Simulation summary

1. gaseous RuH2, name: ruthenium dihydride: binary-encounter-Bethe (BEB) theory on G0W0 levels//ωB97X-D3(BJ) (remark: not checked against measurements) Maxwellian electron-impact ionization rate coefficient at T<sub>e</sub> = 2 eV 6.7e-16 m³/s, Maxwellian electron-impact ionization rate coefficient at T<sub>e</sub> = 3 eV 4e-15 m³/s, Maxwellian electron-impact ionization rate coefficient at T<sub>e</sub> = 5 eV 2e-14 m³/s, Maxwellian electron-impact ionization rate coefficient at T<sub>e</sub> = 10 eV 7.8e-14 m³/s
2. gaseous AlHEt2, name: diethylhydridoaluminium: binary-encounter-Bethe (BEB) theory on G0W0 levels//ωB97X-D3(BJ) (remark: not checked against measurements) Maxwellian electron-impact ionization rate coefficient at T<sub>e</sub> = 2 eV 4.1e-16 m³/s, Maxwellian electron-impact ionization rate coefficient at T<sub>e</sub> = 3 eV 3.4e-15 m³/s, Maxwellian electron-impact ionization rate coefficient at T<sub>e</sub> = 5 eV 2.3e-14 m³/s, Maxwellian electron-impact ionization rate coefficient at T<sub>e</sub> = 10 eV 1.2e-13 m³/s